Calculated properties

Calculations on MnPdTe₄ (space group P2/m) with r2SCAN+rVV10 yield an exfoliation energy of 29.8 meV Å⁻², an exfoliation energy per atom of 138 meV/atom, a single-layer electronic density of states at the Fermi energy of 0.48 per eV per atom, a work function W of the 2D sheet of 4.79 eV and a net magnetic moment of the monolayer of 2.97 μB per formula unit.
Calculations on AuNb2Se4 (space group P3m1) with r2SCAN+rVV10 yield an exfoliation energy of 26.1 meV Å⁻², an exfoliation energy per atom of 40 meV/atom, an E_exf (lower-energy stacking) of 28.1 meV Å⁻², a single-layer electronic density of states at the Fermi energy of 0.44 per eV per atom and a vacuum level difference between the two sides of the monolayer of 0.07 eV.
Calculations on AgAs2Br (space group P3m1) with r2SCAN+rVV10 yield an exfoliation energy of 38.4 meV Å⁻², an exfoliation energy per atom of 115 meV/atom, a vacuum level difference between the two sides of the monolayer of 2.60 eV, a vertical distance between the top and bottom atoms of a layer of 5.36 Å and a single-layer strain on separation from the parent crystal of -0.6 %.
With r2SCAN+rVV10, we obtain for PtNb₈Se₂₀ (space group C2/m) an exfoliation energy of 21.9 meV Å⁻², an exfoliation energy per atom of 64 meV/atom, a single-layer electronic density of states at the Fermi energy of 0.21 per eV per atom, a work function W of the 2D sheet of 5.13 eV and a vertical distance between the top and bottom atoms of a layer of 7.77 Å.